Computed values

Crystal; Space group; Case; Functional; Remark; Result
amorphous InGaZnO4; -; "H atom (neighbours In at 1.79 Å (which has 5 O), In at 2.18 Å (5 O); nearest O at 2.76 and 2.79 Å) at an O vacancy holding two H (charge +2; as one H on metal and a hydroxyl; the missing O was bonded to 3 In and 1 Zn; nearest metals In at 2.0 Å, In at 2.3 Å, In at 2.4 Å, Zn at 2.4 Å and Zn at 3.0 Å)"; r2SCAN meta-GGA; "such values missed their lab check, which had only other elements; a learned potential made the glass"; "nuclear quadrupole coupling constant C_Q of ²H 0.057 MHz; asymmetry parameter of the nuclear quadrupole interaction 0.08"
tetragonal (P42/nmc) HfO2 co-doped with Al on 3.12% and Gd on 3.12% of the cation sites, with compensating vacancies on 1.56% of the O sites; -; fully relaxed Hf30AlGdO63 supercell, one special quasi-random structure; r2SCAN+rVV10; "this method missed its lab check; the tetragonal cell is distorted, and is tetragonal only on average; linear only in small fields"; "average clamped static dielectric constant 34.1; lowest principal static κ at fixed strain 19.4; intermediate principal value of the clamped static dielectric tensor 38.5; ε_max^S (static, largest principal value) 44.5"
a-Al2O3 with an OH site density of 7.2 sites/nm²; -; N,N-dimethylaniline adsorbed, lateral cell area 1.11 nm², under 10 Pa of gas; transition-state theory on rev-vdW-DF2//r2SCAN+rVV10; "not checked against measurements; one patch of a glass that a learned potential made; the slab has a lower form"; base-10 logarithm of the equilibrium fractional coverage of the intact adsorbate at 250 °C, without reactions -4.3
aqueous conversion of [Ce(NH3)(OH)(H2O)6]²⁺ (distorted square antiprismatic, doublet) to [Ce(NH3)(OH)(H2O)5]²⁺ (pentagonal bipyramidal, doublet); -; water in the balanced reaction taken as liquid; PBE0-D3(BJ)/SMD//B3LYP-D4 with no outer waters; not checked against measurements; ΔG° at 25 °C -1.3 kJ/mol
the gas-phase reaction MoOF → MoO + F; -; -; RPBE//PBE0-D3(BJ); -; ΔHr(T = 298 K) 579.4 kJ/mol
Σ37 (743)[-111] symmetric tilt grain boundary in CsCl-type NiAl; -; -; r2SCAN + Landauer transport; "this method missed its lab check on pure metals' clean boundaries; a lower structure may exist; may depend on the cell's size"; "specific resistance 0.432 fΩ m²; average probability of electron reflection 31.2 %; specific Landauer conductance (per unit area) 0.7211 ×10¹⁵ S/m²"
hexagonal TaN; No. 187; freestanding 1.17-nm-thick (11-20)-oriented thin film, decomposed using atomic-sphere projections, conduction along [0001] at 300 K, film of 8 atomic planes; r2SCAN meta-GGA; "magnetic here, unlike the bulk, perhaps spuriously; functionals differ widely on its moments; another spin state competes"; "layer-resolved ballistic conductance fraction (layer 7 from the top, mixed Ta–N plane) 13.1 %; layer-resolved ballistic conductance fraction (layer 8 from the top, mixed Ta–N plane) 27.7 %"
aqueous cleavage of the Ge-Ge bond of Ge(GeH3)(OH)2-GeH3 (a cluster model of germanium) by HF with HCl; -; associative route in 1 M pre-associated etchant with 3 extra explicit solvent waters; ωB97M-V/SMD//B3LYP-D4; this method missed its lab check; "reactant complex (RC) electronic energy relative to infinitely separated reactants -65.6 kJ/mol; ΔE_elec of TS1 (Ge–F formation, 3 H transfers) vs. separated reactants -47.1 kJ/mol; Eel(INT1, adduct) − Eel(separated reactants) -67.3 kJ/mol; electronic energy of the second transition state relative to the separated reactants (Ge-Ge breaks and 2 H transfers) 64.3 kJ/mol; electronic energy of the second intermediate (bond cleaved, new group on the central atom) relative to the separated reactants 61.0 kJ/mol; electronic energy of TS3 (2 H transfers) relative to the separated reactants 70.1 kJ/mol"